Computed values

Compound & Symmetry & System & Functional & Remark & Result \\
\hline
ZnBe2Se3 & #9 & - & HSE & - & theoretical Eg 3.5 eV \\
Mg2Al2Te5 & P-3m1 & - & r²SCAN+D3(BJ) & - & mh* (harmonic average over directions) 0.931 m_e \\
SrLu2HfO6 & R-3 & - & HSE & - & elastic stiffness constant C33 205.4 GPa; elastic stiffness constant C44 56.95 GPa; polycrystalline Poisson's ratio ν (Hill average) 0.265; aggregate compressional wave velocity VP 5.182 km s⁻¹; polycrystalline transverse sound velocity 2.930 km s⁻¹; Debye temperature from elastic constants 393.8 K \\
InFe4Ti & #216 & +0.8% (111) biaxial strain & WC & doubtful & magnetic moment 1.0 μB/atom \\
PdNi3Ca2Ge2P2 & #5 & - & LDA & doubtful: it includes the strain energy of another functional's geometry & formation enthalpy -0.8 eV atom⁻¹ \\
Ni2Co3 & #166 & - & r²SCAN & - & near-Fermi-level density of states (DOS, window half-width ≈ 0.2 eV) 0.911 states/eV per atom; spin polarization ratio near the Fermi energy -71.11 %; maximum site-projected spin moment 1.941 Bohr magnetons \\
Ni5Ti & #65 & - & HSE & - & near-Fermi-level density of states (DOS, window half-width ≈ 0.2 eV) 0.480 states/eV per atom \\
BaAuBiS3 & P21/m & - & SCAN & doubtful: it includes the strain energy of another functional's geometry & formation enthalpy -1.0 eV atom⁻¹ \\
Ni7Mo & #187 & - & EAM (force field) & - & average volume per atom 12 Å^3/atom \\
Mg3CdAg2 & P4/mmm & - & LDA & doubtful: it includes the strain energy of another functional's geometry & formation enthalpy -0.2 eV atom⁻¹ \\
HgCd3S2Se2 & #160 & - & PET-OMat-S (machine-learned potential) & - & wavenumber of the lowest-lying optical phonon at the Brillouin zone centre (negative if imaginary) 23.69 cm⁻¹ \\
PtCo2Nb & #123 & lattice parameters set to VCo2Pt values & GGA-PBEsol & - & aggregate compressional wave velocity VP 6.709 km s⁻¹; polycrystalline transverse sound velocity 3.664 km s⁻¹; Debye temperature from elastic constants 534.1 K \\
NiUP2 & #129 & - & GGA-PBEsol & - & average volume per atom 15 Å^3/atom \\
Ti2S3 & #148 & uniaxial strain ε = -1.5% along [11-20] & r²SCAN+D3(BJ)-ATM & - & average volume per atom 17 Å^3/atom \\
YbI2 & Pnnm & - & SOGGA11-X & 4f levels left out & theoretical minimum vertical band gap 6.302 eV \\
Ag2HgSiSeTe3 & Cm & - & LDA & - & average volume per atom 28 Å^3/atom \\
BiNaS2 & #166 & initial space group P-3m1 & GGA-PBEsol & - & mass density 5.244 g cm⁻³; average distance from each atom to its closest neighbor 2.841 Å; lattice constant a 4.013 Å; lattice parameter c 20.16 Å; min. NN distance for Bi 2.819 Å \\
VFe5S8 & Pm & at 10 GPa & r²SCAN & - & distance from vanadium to the furthest atom in its first coordination sphere 2.310 Å; volume change -10.28 % \\
Al5Rh2Ta & #139 & - & PET-OMat-S (machine-learned potential) & - & average volume per atom 15 Å^3/atom \\
CdPd7 & #225 & - & r²SCAN+D3(BJ) & doubtful & near-Fermi-level density of states (DOS, window half-width ≈ 0.2 eV) 1.330 states/eV per atom \\
Cu6Ni & #12 & uniaxial strain ε = -0.75% along [010] & MEAM (force field) & - & average volume per atom 12 Å^3/atom \\
CoFe2Ni9 & P4/mmm & - & GGA-PBEsol & - & near-Fermi-level density of states (DOS, window half-width ≈ 0.4 eV) 1.093 states/eV per atom; spin polarization ratio near the Fermi energy -66.34 %; maximum site-projected spin moment 2.780 Bohr magnetons \\
C5H10F6N2O4Se2 & #14 & - & LDA & - & average volume per atom 11 Å^3/atom \\
Zr4CoNi3Ge4 & I-42m & - & r²SCAN & - & theoretical Eg 0.0 eV \\